Calculated properties

Task: estimate the r²SCAN+rVV10 result for amorphous As26Se41Te33 (remark: a learned potential made the glass).
Answer: electronic dielectric constant 11.9 and zero-frequency dielectric constant 22.9

Task: estimate the r²SCAN+rVV10 result for amorphous Ti60Ta21Nb19 oxide (remark: a learned potential made the glass).
Answer: electronic dielectric constant 5.14 and zero-frequency dielectric constant 27.4

Task: estimate the r²SCAN+rVV10 result for a-PSeS (atomic ratio P:Se:S = 10:77:13) (remark: a learned potential made the glass).
Answer: electronic dielectric constant 6.72 and zero-frequency dielectric constant 8.40

Task: estimate the r²SCAN+rVV10 result for a-La₂₆.₄Hf₁₁.₃O₆₂.₃ (remark: a learned potential made the glass).
Answer: electronic dielectric constant 4.28 and zero-frequency dielectric constant 25.9

Task: estimate the r²SCAN+rVV10 result for a-Zr–Hf–La–O–N (29 at.% Zr, 3.5 at.% Hf, 2.1 at.% La, 60.2 at.% O and 5.2 at.% N) (remark: a learned potential made the glass).
Answer: electronic dielectric constant 4.87 and zero-frequency dielectric constant 24.9

Q: What does r²SCAN+rVV10 give for a-Si₂₇.₉Al₄.₅B₂.₁O₆₅.₆ (remark: a learned potential made the glass)?
A: The electronic dielectric constant is 2.15 and the zero-frequency dielectric constant is 3.98.

Task: estimate the r²SCAN+rVV10 result for amorphous Ga26Ge12Te62 (remark: a learned potential made the glass).
Answer: electronic dielectric constant 11.9 and zero-frequency dielectric constant 18.4

Q: What does r²SCAN+rVV10 give for a-Ta₂₁.₂Zr₈.₆O₇₀.₂ (remark: a learned potential made the glass)?
A: The electronic dielectric constant is 4.44 and the zero-frequency dielectric constant is 20.1.

Q: What does r²SCAN+rVV10 give for amorphous Ge34Te40Se26 (remark: a learned potential made the glass)?
A: The electronic dielectric constant is 12.3 and the zero-frequency dielectric constant is 19.2.

Task: estimate the r²SCAN+rVV10 result for amorphous Ge30P10Se42Te18 (remark: a learned potential made the glass).
Answer: electronic dielectric constant 9.43 and zero-frequency dielectric constant 16.0

Q: What does r²SCAN+rVV10 give for a-SiNOH (atomic ratio Si:N:O:H = 62:7:7:24, 2.322 g/cm3) (remark: a learned potential made the glass)?
A: The electronic dielectric constant is 10.9 and the zero-frequency dielectric constant is 13.1.

Task: estimate the r²SCAN+rVV10 result for a-Zr₂₇La₇.₆O₆₅.₄ (remark: a learned potential made the glass).
Answer: electronic dielectric constant 4.60 and zero-frequency dielectric constant 26.1

Q: What does r²SCAN+rVV10 give for amorphous In20Ge14Se50S16 (remark: a learned potential made the glass)?
A: The electronic dielectric constant is 6.98 and the zero-frequency dielectric constant is 13.5.

Q: What does r²SCAN+rVV10 give for amorphous Sb27Ge20Se53 (remark: a learned potential made the glass)?
A: The electronic dielectric constant is 11.2 and the zero-frequency dielectric constant is 23.6.

Q: What does r²SCAN+rVV10 give for a-Hf₂₆.₇Mg₆.₈Al₂.₅O₆₄ (remark: a learned potential made the glass)?
A: The electronic dielectric constant is 4.09 and the zero-frequency dielectric constant is 18.0.

Q: What does r²SCAN+rVV10 give for amorphous Si36B35Al29 oxide (remark: a learned potential made the glass)?
A: The electronic dielectric constant is 2.29 and the zero-frequency dielectric constant is 4.68.

Task: estimate the r²SCAN+rVV10 result for amorphous Si51La36Al13 oxide (remark: a learned potential made the glass).
Answer: electronic dielectric constant 3.00 and zero-frequency dielectric constant 11.6

Q: What does r²SCAN+rVV10 give for a-Al–B–O–N (29.6 at.% Al, 14.6 at.% B, 34.6 at.% O and 21.2 at.% N) (remark: a learned potential made the glass)?
A: The electronic dielectric constant is 3.19 and the zero-frequency dielectric constant is 8.19.

Q: What does r²SCAN+rVV10 give for a-Al₂₆.₈Pb₁₀.₃Si₄.₁O₅₈.₈ (remark: a learned potential made the glass)?
A: The electronic dielectric constant is 3.26 and the zero-frequency dielectric constant is 11.5.

Task: estimate the r²SCAN+rVV10 result for a-Ti₁₅.₂Ta₇.₉Ge₆.₃Nb₂.₂O₆₈.₄ (remark: a learned potential made the glass).
Answer: electronic dielectric constant 4.46 and zero-frequency dielectric constant 19.4

Q: What does r²SCAN+rVV10 give for amorphous In64Ga23Hf13 oxide (remark: a learned potential made the glass)?
A: The electronic dielectric constant is 4.24 and the zero-frequency dielectric constant is 16.7.

Q: What does r²SCAN+rVV10 give for a-Zn₂₀.₂Zr₁₁.₅Ga₆.₆Sn₂.₉O₅₈.₈ (remark: a learned potential made the glass)?
A: The electronic dielectric constant is 4.22 and the zero-frequency dielectric constant is 17.6.

Q: What does r²SCAN+rVV10 give for a-AsSe (atomic ratio As:Se = 46:54) (remark: a learned potential made the glass)?
A: The electronic dielectric constant is 8.80 and the zero-frequency dielectric constant is 12.4.

Q: What does r²SCAN+rVV10 give for a-Si₂₆.₅P₅.₈O₆₇.₆ (remark: a learned potential made the glass)?
A: The electronic dielectric constant is 2.19 and the zero-frequency dielectric constant is 4.11.

Task: estimate the r²SCAN+rVV10 result for a-Si₂₀.₃Zr₇Ge₆O₆₆.₇ (remark: a learned potential made the glass).
Answer: electronic dielectric constant 2.63 and zero-frequency dielectric constant 6.30

Q: What does r²SCAN+rVV10 give for a-GeSbTeSe (atomic ratio Ge:Sb:Te:Se = 12:19:38:31) (remark: a learned potential made the glass)?
A: The electronic dielectric constant is 12.8 and the zero-frequency dielectric constant is 33.0.

Q: What does r²SCAN+rVV10 give for a-Si–O–Na (22.5 at.% Si, 55.8 at.% O and 21.7 at.% Na) (remark: a learned potential made the glass)?
A: The electronic dielectric constant is 2.17 and the zero-frequency dielectric constant is 6.63.

Task: estimate the r²SCAN+rVV10 result for a-Sn₂₂.₂Zn₁₀.₅Mg₆.₂O₆₁.₁ (remark: a learned potential made the glass).
Answer: electronic dielectric constant 4.04 and zero-frequency dielectric constant 13.6

Task: estimate the r²SCAN+rVV10 result for a-Al₁₆Y₁₂.₆Hf₉.₅O₆₁.₉ (remark: a learned potential made the glass).
Answer: electronic dielectric constant 3.63 and zero-frequency dielectric constant 15.0

Task: estimate the r²SCAN+rVV10 result for amorphous Sn49Al40In11 oxide (remark: a learned potential made the glass).
Answer: electronic dielectric constant 3.79 and zero-frequency dielectric constant 13.0

Q: What does r²SCAN+rVV10 give for amorphous Hf92La8 oxide (remark: a learned potential made the glass)?
A: The electronic dielectric constant is 4.43 and the zero-frequency dielectric constant is 21.6.

Task: estimate the r²SCAN+rVV10 result for a-Al₂₈.₈Hf₃.₈Zr₃.₈La₁.₉O₆₁.₅ (remark: a learned potential made the glass).
Answer: electronic dielectric constant 3.27 and zero-frequency dielectric constant 11.5